Calculated properties

With r²SCAN+rVV10, we obtain for Mn$_{5}$P$_{2}$Se$_{2}$ (P$\bar{3}$m1, trigonal) a heat of formation of -0.70 eV per atom.
Calculations on K2GeAs2 (Ibam) with PBE yield a heat of formation of -0.41 eV per atom.